We ran r2SCAN with hybrid band edges on amorphous Ga0.7Al0.3O1.5 on GaN (remark: a learned potential made the glass) and found that its valence-band offset ΔEv (hole barrier) is 1.213 eV. When a crystalline HfAlC2 gate electrode on a-ZrO2, with 7 interfacial O atoms per nm² is calculated with r2SCAN with HSE06 band edges (remark: a learned potential made the glass; doubtful), the p-type Schottky barrier is 3.536 eV. We ran r2SCAN with hybrid band edges on amorphous Lu0.7Si0.3O1.65 on GaN (remark: a learned potential made the glass) and found that its valence-band offset ΔEv (hole barrier) is 1.089 eV. We ran r2SCAN with HSE06 band edges on a Lu3Cd gate electrode on a-Al2O3 (remark: a learned potential made the glass; doubtful) and found that its p-type Schottky barrier is 4.918 eV. When 4H-SiC covered by a-ZrO2 is calculated with r2SCAN with hybrid band edges (remark: a learned potential made the glass), the valence-band offset ΔEv (hole barrier) is 2.044 eV. When crystalline MoNi on amorphous HfSiO4 with 2 O/nm² between them is calculated with r2SCAN with HSE06 band edges (remark: a learned potential made the glass; doubtful), the p-type Schottky barrier is 4.306 eV. When a Tc3Al gate electrode on a-ZrO2 is calculated with r2SCAN with HSE06 band edges (remark: a learned potential made the glass; doubtful), the p-type Schottky barrier is 3.874 eV. We ran r2SCAN with HSE06 band edges on crystalline MoScN2 on amorphous HfO2 with 7 O/nm² between them (remark: a learned potential made the glass; doubtful) and found that its p-type Schottky barrier is 3.784 eV. We ran r2SCAN with HSE06 band edges on crystalline MoTc on amorphous HfSiO4 (remark: a learned potential made the glass; doubtful) and found that its p-type Schottky barrier is 4.42 eV. When Tc3Pt on amorphous HfO2 is calculated with r2SCAN with HSE06 band edges (remark: a learned potential made the glass; doubtful), the p-type Schottky barrier is 3.555 eV. We ran r2SCAN with HSE06 band edges on a crystalline HfAlN2 gate electrode on a-ZrO2, with 2 interfacial O atoms per nm² (remark: a learned potential made the glass; doubtful) and found that its p-type Schottky barrier is 4.405 eV. We ran r2SCAN with HSE06 band edges on a crystalline TaWC2 gate electrode on a-ZrO2 (remark: a learned potential made the glass; doubtful) and found that its p-type Schottky barrier is 3.857 eV.